Compound; Method; Remark; Dissociation energy (T = 0 K) [eV]
gas-phase reaction SnH3Cl⁻ → SnH2Cl + H⁻; ωB97M-V//ωB97X-D3(BJ); not checked against measurements; 2.93